Simulation summary

Calculations on Tl3Tb2DyTe6 (C2/m) with r2SCAN+rVV10 (remark: 4f levels left out) yield a theoretical band gap of 0.72 eV.